Calculated properties

[r2SCAN] orthorhombic BaF6Sn2 (Immm) (remark: doubtful): hole mass (harmonic mean over directions) = 1.877 m_e
[vdW-DF-C09] tetragonal AgS2Sc (P-421m) (remark: doubtful: it includes the strain energy of another functional's geometry): energy of formation = -1.5 eV per atom
[PBEsol] FeCo2Pt (P4/mmm): bulk modulus = 226 GPa
[WC] cubic MnPd7 (Fm-3m) (remark: not the ground state; doubtful): spin polarisation near the Fermi level = -12.65 %
[SCAN] wolframite-type magnesium molybdate (remark: doubtful): hole mass (harmonic mean over directions) = 2.862 m_e
[HSE06] tetragonal PdTa (P4/nmm), +3% biaxial strain in the (001) plane, other dimensions held: density of states within about 0.2 eV of the Fermi level = 0.374 states/eV per atom, mean Fermi velocity = 5.908 10⁵ m/s, energy relative to the unstrained cell = 43.52 meV/atom, mean in-plane stress, positive in tension = 13.15 GPa
[LDA] CuAu-ordered copper indium disulfide (P-4m2): lowest optical phonon at the zone centre (negative if imaginary) = 67.81 cm⁻¹
[r2SCAN] IrPtAl2 (Cmme): density of states within about 0.4 eV of the Fermi level = 0.402 states/eV per atom, highest zone-centre vibration of the computed cell = 420.4 cm⁻¹
[PBEsol+DMFT] orthorhombic Cl3FRb2V (Immm) (remark: not the ground state): largest lasting moment of a d shell in the paramagnet = 2.968 μB, largest instantaneous moment of a d shell = 3.020 μB
[r2SCAN] tetragonal CHf2InZr (P4/mmm): density of states within about 0.2 eV of the Fermi level = 0.476 states/eV per atom, Drude plasma energy (mean over directions) = 3.383 eV, Drude plasma energy (in the basal plane) = 3.246 eV, Drude plasma energy (along c) = 3.641 eV, resistivity times mean free path, ρλ (mean over directions) = 18.50 10⁻¹⁶ Ω m², resistivity times mean free path, ρλ (in the basal plane) = 19.73 10⁻¹⁶ Ω m²
[HSE06] L12 CrNi3, +2% uniaxial strain along [001] (remark: doubtful): volume = 12 Å³ per atom
[WC] LaYCu2In6 (Amm2) (remark: doubtful: it includes the strain energy of another functional's geometry): energy of formation = -0.4 eV per atom
[PBEsol] hexagonal Bi2PtZr6 (P-62m): elastic Debye temperature = 293.5 K
[PBEsol] La2CdPbO4Br2 (Amm2): mean electronic relative permittivity = 4.844, long-wavelength refractive index (mean over directions) = 2.201
[PBEsol] tetragonal AgS2Y (P-421m): energy of formation = -1.4 eV per atom
[PBEsol] Zr3Ga (P63/mmc): density of states within about 0.2 eV of the Fermi level = 0.880 states/eV per atom, shear modulus (Hill average) = 41.89 GPa, Young's modulus (Hill average) = 111.4 GPa, elastic constant C11 = 158.5 GPa, elastic constant C12 = 99.41 GPa, elastic constant C13 = 68.70 GPa